Calculated properties

ωB97M-V/C-PCM//B3LYP-D4 gives the aqueous oxidation of the Ga-P bond of Ga(OH)2(H2O)-PH2 (a cluster model of GaP) by Br2 (3 further explicit waters, etchant at 1 mol/L, multistep oxidation) (remark: this method missed its lab check; rough, as its top isn't a saddle; the metal has fewer neighbors than in many solids, so may react far more easily than its film; the metal may hold too few waters; ωB97M-V's barriers on metals are below measured ones) a Gibbs energy of activation at 25 °C taken as the largest increase from the reactants or any preceding minimum of 11.9 kJ/mol and a lg(k/s⁻¹) per bond from Eyring theory at 25 °C and c(etchant) = 1 mol/L of 10.7.
LC-ωPBE-D3(BJ)/SMD//B3LYP-D4 gives the aqueous oxidation of the Si-Si bond of SiH3-SiH3 (a cluster model of silicon) by peracetic acid (oxidation in a single elementary step, 1 molar etchant, 3 more waters included explicitly) (remark: this method missed its lab check) a Gibbs energy of activation at 25 °C taken as the largest increase from the reactants or any preceding minimum of 135.6 kJ/mol and a lg(k/s⁻¹) per bond from Eyring theory at 25 °C and c(etchant) = 1 mol/L of -11.0.
PBE0-D3(BJ)/SMD//B3LYP-D4 predicts that the aqueous oxidation of the Si-H bond of Si(OH)-H on an edge of a ten-atom cage cut from silicon and capped with H, as on a (100) face (a cluster model of silicon) by HO2⁻ (microsolvated by 3 additional H2O, c(etchant) = 1 mol/L, oxidation in multiple steps) (remark: this method missed its lab check) has a Gibbs energy of activation at 25 °C taken as the largest increase from the reactants or any preceding minimum of 51.6 kJ/mol and a lg(k/s⁻¹) per bond from Eyring theory at 25 °C and c(etchant) = 1 mol/L of 3.8.
ωB97M-V/SMD//B3LYP-D4 predicts that the GeH₂(SiH₃)-SiH₃ + CH3C(O)OOH reaction in water (Ge-Si bond oxidation, cluster model of SiGe) (oxidation in a single elementary step, 1 molar etchant, 3 more waters included explicitly) (remark: this method missed its lab check; ωB97M-V's barriers for Ge and SiGe are far above those from measured etch rates) has a Gibbs energy of activation at 25 °C taken as the largest increase from the reactants or any preceding minimum of 112.9 kJ/mol, a lg(k/s⁻¹) per bond from Eyring theory at 25 °C and c(etchant) = 1 mol/L of -7.0 and a decimal logarithm of the second-order Eyring rate coefficient per bond in dm³ mol⁻¹ s⁻¹ at 25 °C and infinite dilution of -7.0.
LC-ωPBE-D3(BJ)/SMD//B3LYP-D4 predicts that water attack on cluster-modeled SiCN (Si(NH₂)₃-CH₂SiH₃) with Si-C bond rupture in aqueous solution (microsolvated by 3 additional waters, in pure water, associative channel) (remark: this method missed its lab check; probably overstates the barrier, as another protonated group would leave first) has a Gibbs energy of activation at 25 °C taken as the largest increase from the reactants or any preceding minimum on or off the reaction path of 144.0 kJ/mol and a lg(k/s⁻¹) per bond from Eyring theory in pure H2O at 25 °C of -12.4.
ωB97M-V/SMD//B3LYP-D4 predicts that the aqueous cleavage of the Ti-N bond of Ti(OH)3-NHTi(OH)3 (a cluster model of the oxidised surface of a nitride of Ti) by two HF (3 further explicit waters, etchant at 1 mol/L, its parts already together, a path on which the metal first binds the new group) (remark: this method missed its lab check; rough, as its top isn't a saddle; the metal has fewer neighbors than in many solids, so may react far more easily than its film; the metal may hold too few waters; ωB97M-V's barriers on metals are below measured ones; forms with a further bridge, which can be much lower, were left out) has a Gibbs energy of activation at 25 °C taken as the largest increase from the reactants or any preceding minimum of 41.3 kJ/mol and a log10 of the per-bond transition state theory rate in s⁻¹ at 25 °C with 1 M preformed etchant complex of 5.6.
PBE0-D3(BJ)/SMD//B3LYP-D4 gives Nb–O bond cleavage in NbO(OH)₂-ONbO(OH)₂ (a cluster model of Nb₂O₅) by H₃PO₄ in aqueous solution (extra explicit waters: 3, etchant: 1 M, path: new group binds to the metal first) (remark: this method missed its lab check; rough, as its top isn't a saddle; the metal has fewer neighbors than in many solids, so may react far more easily than its film; the metal may hold too few waters; ωB97M-V's barriers on metals are below measured ones; forms with a further bridge, which can be much lower, were left out) a Gibbs energy of activation at 25 °C taken as the largest increase from the reactants or any preceding minimum of 38.9 kJ/mol and a lg(k/s⁻¹) per bond from Eyring theory at 25 °C and c(etchant) = 1 mol/L of 6.0.
r2SCAN-D4/SMD//B3LYP-D4 gives the aqueous cleavage of the Si-O bond of SiH(SiH3)2-OH (a cluster model of silicon) by HF with H3O⁺ (associative mechanism, 3 additional explicit waters, preformed etchant complex at 1 mol/L) (remark: this method missed its lab check) a Gibbs energy of activation at 25 °C taken as the largest increase from the reactants or any preceding minimum of 44.5 kJ/mol and a log10 of the per-bond transition state theory rate in s⁻¹ at 25 °C with 1 M preformed etchant complex of 5.0.